According to MACE-MPA-0 (machine-learned potential), Cd1 Mg2 O4 Zn1 (space group No. 12) (remark: without LO-TO splitting) has a maximum zone-center phonon frequency (no LO-TO splitting) of 515 1/cm. At the HSE06 hybrid DFT level, CsAsS3 (space group Immm) shows an atomic volume of 34.4 A^3/atom. According to r2SCAN meta-GGA, TiIrCu4 (space group F-43m) has a density of states within about 0.2 eV of the Fermi energy of 0.771 states/eV per atom, a modulus of rigidity (Hill average) of 67.76 GPa, a Hill-averaged Young's modulus of 182.8 GPa, an elastic tensor component C11 of 320.3 GPa, an elastic tensor component C12 of 142.8 GPa and an elastic tensor component C44 of 56.49 GPa. According to HSE06 hybrid DFT, C2 Hf3 N3 W2 (space group No. 160) has a density of states within about 0.2 eV of the Fermi energy of 0.314 states/eV per atom.